Simulation summary

Crystal, System, Functional, Remark, Adsorption energy before reaction (negative if bound) [eV], Reaction energy (from the separated reactants to the product) [eV]
H-covered 4H-SiC(000-1) with bilayer steps, "reaction SiHCl(g) + H* → SiH2Cl* (insertion in a surface bond) at a surface Si atom at a step's edge, 2.62 nm² cell", ωB97M-V//r²SCAN+rVV10, not checked against measurements, -0.79, -1.92